rhombohedral W₃Mo₃Ru₇ in #160, neutral point defect V_Mo (next to 2 Mo and 6 Ru), periodic cell with 52 atoms | DFT-PBEsol | N(E) within ~0.4 eV of EF 1.012 states/eV per atom
CaPbHf2O6 in Imm2, La substituting for Ca, 1 in 4 | DFT (r2SCAN) | lattice parameter a 5.774 Å | b-axis length 8.081 Å | c-axis length 5.803 Å | average distance from the impurity site to the 5 nearest atoms 2.484 Å | relative variation of the volume per atom 1.127 %
KF in Pm-3m, Cl substituting for F, 1 in 16 | hybrid DFT (HSE06) | computed widest DOS gap near the Fermi level EF 7.934 eV | computed gap between the highest occupied and lowest unoccupied levels 7.934 eV [measured: undoped KF (rocksalt, Fm-3m): band gap 10.7 eV]
orthorhombic GaSF in #58, point defect Sb_S, 1/8 substitution | DD-r2SCANH | computed widest DOS gap near the Fermi level EF 2.357 eV | computed gap between the highest occupied and lowest unoccupied levels 2.357 eV | total spin magnetic moment of the cell 1 μB | maximum spin magnetic moment on a single atom 0.556 μB